First-principles data

- GdAgNa2Br6 (C2): r2SCAN+rVV10 volume per atom 29.6 Å³/atom